[DFT (LDA)] Sc₂ZrPd in P4/mmm, -1% biaxial strain parallel to (001) (remark: doubtful: the average over energy may be far from the value at the Fermi level itself, and can even change the other way): DOS within ~0.2 eV of EF = 1.177 states/eV per atom